1. clean (0001) surface of ruthenium, F atom (bonded to C, and to Ru of the surface; F-C 1.48 Å, F-surface Ru 2.24 Å) of intact adsorbed hexafluorobutadiene, at a coverage of 0.99/nm²: r²SCAN ΔSCF on r²SCAN+rVV10 geometries (remark: its lab check passed, but had no case like this) core-level F 1s binding energy (from the Fermi level, calibrated to one measured line) 685.18 eV
2. the reaction Ni(dmap)* → Ni(CH3N(CH3)CH2C(CH3)O)* + H* on Ni/Si-terminated NiSi(111), dmap: 1-dimethylamino-2-propoxide: rev-vdW-DF2 (remark: this method missed its lab check; the barrier may be too low, as DFT didn't follow the whole path) activation barrier from the adsorbed reactant 1.82 eV